With vdW-DF-C09, we obtain for neutral antisite Ge on the Si sublattice in trigonal Ti3Co3GeSi2 (P31m) (27-atom host supercell) an average DOS within approximately ±0.4 eV of the Fermi level of 0.728 states/eV per atom. Calculations on a 2D sheet of TaNbS2Se2 with PBE yield an average DOS within approximately ±0.4 eV of the Fermi level of 0.494 states/eV per atom. Calculations on As on the Se site (site 1 of 4) in orthorhombic W2MoReSe8 (Pmm2) (sublattice concentration 1/16) with vdW-DF yield an average DOS within approximately ±0.4 eV of the Fermi level of 0.316 states/eV per atom. Calculations on Ca on the Ba site in tetragonal BaPtSi3 (I4mm) (sublattice concentration 1/5) with revPBE yield an average DOS within approximately ±0.4 eV of the Fermi level of 0.319 states/eV per atom. Calculations on B on the C site (next to 5 Hf and 1 Ti) in tetragonal Hf2TiC3 (I4/mmm) (sublattice concentration 1/15) with PBEsol yield an average DOS within approximately ±0.4 eV of the Fermi level of 0.179 states/eV per atom. With r2SCAN, we obtain for PdTe2 (P-3m1) an average DOS within approximately ±0.4 eV of the Fermi level of 0.439 states/eV per atom. With PBE, we obtain for a neutral O monovacancy (next to 2 Ir and 1 W) in orthorhombic IrWO5 (Amm2) (28-atom host supercell) an average DOS within approximately ±0.4 eV of the Fermi level of 0.311 states/eV per atom. With PBE, we obtain for V substituting for W in tetragonal WSi2 (I4/mmm) (under -2.4% of biaxial strain in the (001) plane, 1 in 9) an average DOS within approximately ±0.4 eV of the Fermi level of 0.183 states/eV per atom. With PBE, we obtain for W on the Ti site (next to 4 C and 2 N) in monoclinic Ti5C2N3 (C2/m) (sublattice concentration 1/15) an average DOS within approximately ±0.4 eV of the Fermi level of 0.339 states/eV per atom. Calculations on Pt3Al4 (C2/m) with LDA yield an average DOS within approximately ±0.4 eV of the Fermi level of 0.364 states/eV per atom. Calculations on neutral antisite As on the Nb sublattice in monoclinic NbAsP (C2/m) (36-atom host supercell) with PBE yield an average DOS within approximately ±0.4 eV of the Fermi level of 0.247 states/eV per atom. Calculations on Sr on the La site in tetragonal LaPd2Sb2 (P4/nmm) (sublattice concentration 1/6) with PBE yield an average DOS within approximately ±0.4 eV of the Fermi level of 0.391 states/eV per atom. Calculations on monoclinic BaBiO3 (C2/m) with r2SCAN yield an average DOS within approximately ±0.4 eV of the Fermi level of 0.032 states/eV per atom. With r2SCAN, we obtain for Ta on the W site in hexagonal W2MoN3 (P-6m2) (sublattice concentration 1/8) an average DOS within approximately ±0.4 eV of the Fermi level of 0.406 states/eV per atom. With LAK, we obtain for a neutral Mo monovacancy (site 2 of 2) in hexagonal MoN (P63/mmc) (32-atom host supercell) an average DOS within approximately ±0.4 eV of the Fermi level of 0.378 states/eV per atom. With PBE, we obtain for a neutral vanadium monovacancy in rhombohedral TiVC2 (R-3m) (28-atom host supercell) an average DOS within approximately ±0.4 eV of the Fermi level of 0.349 states/eV per atom. With LDA, we obtain for a neutral Sn vacancy in alpha-Sn (Fd-3m) (32-atom host supercell) an average DOS within approximately ±0.4 eV of the Fermi level of 0.327 states/eV per atom. Calculations on Y substituting for Nb in NbSi2C3 (P3m1) (25% Y) with RPBE yield an average DOS within approximately ±0.4 eV of the Fermi level of 0.258 states/eV per atom. With TPSS, we obtain for Si on the Al site (site 1 of 3) in rhombohedral Ti2Al5 (R-3m) (with 5% silicon) an average DOS within approximately ±0.4 eV of the Fermi level of 0.636 states/eV per atom. With PBEsol, we obtain for neutral antisite Al on the B sublattice (site 1 of 2) in orthorhombic TaAlB4 (Pmmm) (24-atom host supercell) an average DOS within approximately ±0.4 eV of the Fermi level of 0.211 states/eV per atom. With r2SCAN, we obtain for Pd substituting for Ag in L12 AgAu3 (Pm-3m) (1 in 8) an average DOS within approximately ±0.4 eV of the Fermi level of 0.269 states/eV per atom. Calculations on N substituting for O (6-fold site) in La2CuO4 (Cmce) (6.25% N) with r2SCAN+SOC yield an average DOS within approximately ±0.4 eV of the Fermi level of 0.166 states/eV per atom. Calculations on Cl on the S site (next to 3 Mo) in hexagonal TaMoS4 (P-6m2) (sublattice concentration 1/16) with PBE+D3(BJ) yield an average DOS within approximately ±0.4 eV of the Fermi level of 0.436 states/eV per atom. Calculations on SrZrNi4P4 (C2/m) with r2SCAN yield an average DOS within approximately ±0.4 eV of the Fermi level of 0.343 states/eV per atom. With GFN1-xTB (tight binding), we obtain for B on the C site in rhombohedral Si9C (R3m) (sublattice concentration 1/4) an average DOS within approximately ±0.4 eV of the Fermi level of 0.119 states/eV per atom. With PBE, we obtain for rhombohedral HfNb2VC4 (R3m) an average DOS within approximately ±0.4 eV of the Fermi level of 0.398 states/eV per atom. Calculations on TiNb7N8 (Pmm2) with SCAN yield an average DOS within approximately ±0.4 eV of the Fermi level of 0.264 states/eV per atom. With r2SCAN, we obtain for orthorhombic SiGe (Iba2) (remark: doubtful) an average DOS within approximately ±0.4 eV of the Fermi level of 0.096 states/eV per atom. Calculations on cubic CoNi3Si8 (Pm-3m) with LDA yield an average DOS within approximately ±0.4 eV of the Fermi level of 0.200 states/eV per atom. With PBEsol, we obtain for Hf on the Ti site in O3-NaTiO2 (R-3m) (with 25% hafnium) an average DOS within approximately ±0.4 eV of the Fermi level of 0.478 states/eV per atom. Calculations on tetragonal Th2Cu (I4/mcm) with PBEsol yield an average DOS within approximately ±0.4 eV of the Fermi level of 1.137 states/eV per atom. Calculations on Zr2RuPtNi2Si4 (C222) with WC yield an average DOS within approximately ±0.4 eV of the Fermi level of 0.531 states/eV per atom.